Simulation summary

## pristine TiN(100), reaction Co(CO)3(NO) → Co(CO)3* + NO* at a full inhibitor layer of butanethiol (bound by BuSH → C4H9S* + ½ H2; 5.6 per nm²), simulation cell cross-section 1.78 nm²
r2SCAN+rVV10 results
remark: other bonds change too; the inhibitors move aside, over an unknown barrier; the reference layer relaxed to a lower form
reacting Co-N distance at the transition state: 2.94 Å
reacting N-Ti distance at the transition state: 1.91 Å

## a-SiO2 with a surface OH coverage of 4.1 per nm², reaction [C4H12NSi]* + CoCp(CO)2 → [C4H12NSi]Co(C5H5)(CO)* + CO (CoCp(CO)2 = dicarbonyl(cyclopentadienyl)cobalt) at a full inhibitor layer of bis(dimethylamino)dimethylsilane (bound by SiMe2(NMe2)2 + H* → SiC4H12N* + C2H7N; 2.1 per nm²), less one molecule per cell,, simulation cell cross-section 1.45 nm²
r2SCAN+rVV10 results
remark: one patch of a glass that a learned potential made; the reference layer relaxed to a lower form; the slab has a lower form
reacting Co-N distance at the transition state: 2.15 Å
reacting Co-C distance at the transition state: 2.35 Å